Calculated properties

Formula & Space group & System & Functional & Mean isomer shift against a source in SmPd3 [mm/s] \\
\hline
Gd₁₁Ni₄In₉ & No. 65 & Gd-155 Mossbauer data & r²SCAN & 0.34 \\
Gd₃O₄Br & No. 63 & Gd-155 Mossbauer data & r²SCAN & 0.51 \\
Gd₂Te₃ & No. 62 & Gd-155 Mossbauer data & r2SCAN+rVV10 & 0.60 \\
Gd₂GeWO₈ & No. 82 & Gd-155 Mossbauer data & r²SCAN & 0.56 \\
Gd₃AlCrS₇ & No. 1 & Gd-155 Mossbauer data & r²SCAN & 0.59 \\
Gd₂Si₄CN₆ & No. 14 & Gd-155 Mossbauer data & r²SCAN & 0.48 \\
Gd7Pd3 & P63mc & 155Gd Mössbauer spectrum & r²SCAN & 0.08 \\
Gd₃VO₅(OH)₃ & No. 11 & Gd-155 Mossbauer data & r²SCAN & 0.53 \\
vaterite-type GdBO₃ & No. 15 & Gd-155 Mossbauer data & r²SCAN & 0.57 \\
Gd₂HfO₅ & No. 62 & Gd-155 Mossbauer data & r²SCAN & 0.56 \\
Gd₃Si₂S₈At & No. 15 & Gd-155 Mossbauer data & r²SCAN & 0.65 \\
Gd2Co7 & R-3m & 155Gd Mössbauer spectrum & r²SCAN & 0.13 \\